Computed values

Pm3Se2Sn in Immm was studied in PBEsol, harmonic, where its average force constant of the Sn atoms from DFT-PBEsol equals 127 N/m.

DyPdSn in Pnma was studied in PBEsol, harmonic, where its average force constant of the Sn atoms from DFT-PBEsol equals 143 N/m.

Within PBEsol, harmonic, SmPtSn in Pnma is found to have an average force constant of the Sn atoms from DFT-PBEsol of 150 N/m.